Q: What does DFT-r2SCAN give for rhombohedral GeSe (R3m) (remark: doubtful: it includes the strain energy of another functional's geometry)?
A: The heat of formation is -0.2 eV atom⁻¹.
Experiment gives GeSe (Pnma) a formation enthalpy of -50.3 kJ/mol (298.15 K).

Task: estimate the DFT-PBE result for ZnLa2P2Te (P-6m2).
Answer: heat of formation -1.0 eV atom⁻¹

Q: What does MACE-MPA-0+D3(BJ) (machine-learned potential) give for MgS₂ (R3̄m)?
A: The heat of formation is -1.0 eV atom⁻¹.

Task: estimate the PET-OMat-S (machine-learned potential) result for ordered Si₀.₁₂₅Ge₀.₈₇₅ (P4̄3m).
Answer: heat of formation 0.0 eV atom⁻¹

Q: What does PBEsol+D3(BJ) give for In4GaAlN6 (Cm) (remark: doubtful: it includes the strain energy of another functional's geometry)?
A: The heat of formation is -0.4 eV atom⁻¹.

Task: estimate the DFT-PBE result for NbRu2Al (P4/mmm).
Answer: heat of formation -0.6 eV atom⁻¹

Task: estimate the DFT (LDA) result for Ga₃AlN₂P₂ (Cmm2).
Answer: heat of formation -0.5 eV atom⁻¹

Task: estimate the DFT-PBE result for SiC (Cm).
Answer: heat of formation 0.4 eV atom⁻¹
Experiment gives SiC (phase not stated) a formation enthalpy of -65.3 kJ/mol (298 K, marked uncertain).